DFT results

When NaAgTiF6 (space group P312) is calculated with r2SCAN (remark: doubtful), the hole eff. mass (directional harmonic avg.) is 8.621 mₑ.
We ran r2SCAN on SrCaSc2N2O2 (space group Pm) (remark: doubtful) and found that its hole eff. mass (directional harmonic avg.) is 1.419 mₑ.
When ordered Ge0.125Si0.875C (space group P-4m2) is calculated with GFN1-xTB (tight binding), the hole eff. mass (directional harmonic avg.) is 0.735 mₑ.
When NaLiBe2P2 (space group P-3m1) is calculated with TASK, the hole eff. mass (directional harmonic avg.) is 0.429 mₑ.
We ran r2SCAN on YCuSnSeS2 (space group Cc) and found that its hole eff. mass (directional harmonic avg.) is 0.831 mₑ, its Hill shear modulus is 24.72 GPa, its Young's modulus (Voigt–Reuss–Hill average) is 62.32 GPa, its highest Γ-point phonon frequency of the simulation cell is 293.6 cm^-1, its energy of mixing ΔE_mix (reference states: YCuSnS3 and YCuSnSe3, both in space group Ama2) is -0.813 meV per atom and its polycrystalline Poisson's ratio ν (Hill average) is 0.260.
We ran optPBE-vdW on Li2AgBiS4 (space group I-42m) and found that its hole eff. mass (directional harmonic avg.) is 0.364 mₑ.
When LiPbF3 (space group R3m) is calculated with r2SCAN, the hole eff. mass (directional harmonic avg.) is 1.309 mₑ.
We ran PBEsol on K2SCl6 (space group Fm-3m) and found that its hole eff. mass (directional harmonic avg.) is 1.849 mₑ, its Hill shear modulus is 8.85 GPa, its Young's modulus (Voigt–Reuss–Hill average) is 22.47 GPa, its elastic tensor component C11 is 24.91 GPa and its elastic tensor component C12 is 11.88 GPa.